Computed values

When HfGeO4 (P-4m2) is calculated with PBEsol, the formation energy is -2.48 eV/atom.
When Li2PtF6 (Fm-3m) is calculated with PBEsol, the formation energy is -1.87 eV/atom.
When HgScAu (Cmcm) is calculated with MACE-MPA-0 (machine-learned potential), the formation energy is -0.56 eV/atom.
We ran PBEsol on In5GaAlP7 (R3m) and found that its formation energy is -0.26 eV/atom.